Compound, Space group, Case, Method, Remark, Result
AlGaInSb3, "Pm, #6", "neutral vacant In site (Vac_In) (site 2 of 2), 48-atom cell, from the pure elements", SevenNet-l3i5+D3(BJ) (machine-learned potential), -, defect formation energy 0.61 eV
Ag2O4Sc, "I4_1/a, #88", -, TM, -, computed band gap 0.00 eV
CoLa5Sn, "P4/mmm, #123", "Rh substitutional on Co (Rh_Co), 1 in 4", vdW-DF-C09, doubtful: it includes the strain energy of another functional's geometry, substitution energy -1.39 eV
Ba3Sc2TaO9, P-3m1, "neutral Ba vacancy (site 2 of 2), 30-atom cell, from the pure elements", DFT (r2SCAN), -, defect formation energy 10.19 eV
Ti4S6TeSe, Cm, -, r2SCAN+D3(BJ), -, energy of formation -1.45 eV/atom
Al2CN2Ti5, "R-3m, #166", "neutral vacant Ti site (Vac_Ti) (next to 3 N), 40-atom cell", TM, -, density of states within about 0.4 eV of the Fermi level 0.435 states/eV per atom
MoS5SeTa2, -, "neutral vacant Se site (Vac_Se) in a sheet, 36-atom cell, from the pure elements", rev-vdW-DF2, doubtful: it includes the strain energy of another functional's geometry, defect formation energy 2.06 eV
Ca3Zn, "Cmcm, #63", "neutral vacant Ca site (Vac_Ca) (6-fold site), 24-atom cell, Ca-rich", WC, doubtful: it includes the strain energy of another functional's geometry, defect formation energy 2.15 eV